First-principles data

Task: estimate the RPBE ΔSCF on r2SCAN+rVV10 geometries result for a surface Mo atom (bonded to 10 Mo, and to W and Cl of the adsorbate; level with the adsorbate-free surface's top heavy atom; one of 3 alike) beside the adsorbed product of the step WCl4* → WCl3* + Cl* (earlier: WCl5 dissociates at its bond to Cl) on clean Mo(110) (coverage 0.89 × 10¹⁴ cm⁻²) (remark: its lab check passed, but had no case like this; the product may have lower forms).
Answer: binding energy E_b of the molybdenum 3d5/2 level with respect to the Fermi energy after calibration to one experimental line 227.63 eV and Mo 3d5/2 relative binding energy (substrate line set to zero) -0.26 eV